Simulation summary

Within DFT (LDA), NbSe2 (P63/mmc) is found to have a density of 6.91 g/cm³ and a DOS at E<sub>F</sub> of 0.86 per eV per atom. In the lab, it shows a density of 6.3 g/cm³.
Within DFT (r2SCAN), Sn<sub>2</sub>Y (Cmcm, no. 63) is found to have an incompressibility of 63 GPa.
TaTe<sub>4</sub>I (P-1, no. 2) was studied in r2SCAN+rVV10, where its exfoliation energy per unit area equals 18.0 meV/Å², its single-layer E<sub>vac</sub> − E<sub>VBM</sub> (E<sub>vac</sub> − E<sub>F</sub> for a metal) equals 5.34 eV, its net magnetic moment per unit area of a freestanding monolayer equals 0 μB per nm², its calculated minimum vertical gap of the isolated monolayer minus its band gap equals 0.08 eV and its calculated band gap increase from bulk to freestanding monolayer equals 0.29 eV.
Within hybrid DFT (HSE06), HfScRbO<sub>4</sub> (P2<sub>1</sub>/m, no. 11) is found to have a volume per atom of 16.9 A^3/atom.
MnNa<sub>3</sub>O<sub>4</sub> (Pmn2<sub>1</sub>, no. 31) was studied in r2SCAN+U (remark: the crystal is unstable), where its reaction energy for O<sub>2</sub> evolution equals 1.69 eV per molecule.
Within DFT (r2SCAN), Al<sub>8</sub>Cr (P-31m, no. 162) is found to have a maximum local moment m<sub>max</sub> of 2.82 Bohr magnetons, a magnetization of 0.00 T, a modulus of the electron spin polarization P(E<sub>F</sub>) of 0.0 % and a lowest energy among non-FM spin configurations, referenced to FM of -89 meV per magnetic atom.
SnCsAsSe<sub>3</sub> (R3m, no. 160) was studied in r2SCAN+rVV10, where its density equals 4.68 g/cm³, its energy relative to the most stable decomposition products equals 115 meV per atom and its atomization energy per atom equals 3.15 eV/atom.
Within r2SCAN+U+rVV10, NaTiCl3 (Fddd) is found to have a maximum local moment m<sub>max</sub> of 1.58 Bohr magnetons, a magnetization of 0.00 T and a lowest energy among non-FM spin configurations, referenced to FM of -6 meV per magnetic atom.
PtCs<sub>2</sub>O<sub>2</sub> (I4/mmm, no. 139) was studied in r2SCAN+rVV10, where its density equals 6.09 g/cm³, its energy relative to the most stable decomposition products equals -24 meV per atom and its atomization energy per atom equals 3.87 eV/atom.
NbCo<sub>5</sub>Ba<sub>6</sub>O<sub>17</sub> (P-42m, no. 111) was studied in r2SCAN+U, where its calculated energy band gap equals 0.00 eV.
Li2TiS3 (C2/m) was studied in DFT (r2SCAN), where its density equals 2.66 g/cm³, its energy relative to the most stable decomposition products equals -41 meV per atom and its atomization energy per atom equals 4.33 eV/atom.
Within r2SCAN+U, FeAs<sub>2</sub>O<sub>7</sub> (C2, no. 5) (remark: the magnetic order is undecided) is found to have a magnetic moment of 0.40 Bohr magnetons per atom.
Within DFT (r2SCAN), NiZrSi (Pnma, no. 62) is found to have a magnetic moment of 0.00 Bohr magnetons per atom.
Within DFT (r2SCAN), ordered Hf<sub>0.5</sub>Zr<sub>0.5</sub>O<sub>2</sub> (P2<sub>1</sub>, no. 4) is found to have a ΔE<sub>f</sub> of -3.77 eV/atom.
Within DFT (PBEsol), Ti<sub>2</sub>Sc<sub>3</sub>K<sub>4</sub>S<sub>10</sub> (C2/m, no. 12) is found to have a volume per atom of 22.5 A^3/atom.
Within DFT (PBE), SrTl<sub>2</sub>O<sub>2</sub>F<sub>4</sub> (Ccce, no. 68) is found to have a ΔE<sub>f</sub> of -2.08 eV/atom.